Simulation summary

formula  theory  remark  reaction energy (each species adsorbed separately) [eV]
the reaction ScCpCl* → Sc(Cp)* + Cl* on Al/Sc-terminated Al3Sc(111)  RPBE//rev-vdW-DF2  this method puts whole depositions too far uphill  0.78